Q: What does r2SCAN+U give for V2Ni2SrO8 (R-3)?
A: The AFM ordering temperature (TN) is 29 K, the magnetic transition temperature (MFA) is 88 K, the Weiss temperature is -94 K, the magnon band width is 22 meV and the maximum magnon velocity v_max is 6.6 km s⁻¹.

Task: estimate the r²SCAN result for Ir3TiB4 (P6_3/m).
Answer: density of states at the Fermi energy including spin-orbit interaction 0.44 per eV per atom and cohesive energy including spin-orbit coupling 6.56 eV atom⁻¹

Q: What does r2SCAN+rVV10 shifted to the HSE06 gap give for TiNa3Cl7 (Cm)?
A: The calculated E_onset − Eg is 0.07 eV, the direct absorption onset at α = 10 μm⁻¹ is 2.87 eV, the absorption coefficient at 589 nm from direct transitions is 0.00 per μm and the ideal solar cell efficiency for a 0.5 μm thick absorber with direct absorption only is 8.0 %.

Task: estimate the r²SCAN result for In5Mg (Cmmm).
Answer: principal component of the electric field gradient at the magnesium site 0.06 ×10²¹ V/m², Mg quadrupolar asymmetry parameter ηQ 0.51, magnitude of the Mg quadrupole coupling constant 0.286 MHz and highest-frequency Mg NQR line 0.082 MHz